First-principles data

anatase titanium(IV) oxide [I4_1/amd, no. 141], W(i) by DD-RSH-CAM (remark: a lower state may be missing; spin-orbit coupling matters here, and is left out; less sure for a partly filled d or f shell; an unsure finite-size correction; this method missed its lab check) → trap level Et − Ev (6+/4+) 3.40 eV, trap depth Ec − Et (6+/4+) 1.26 eV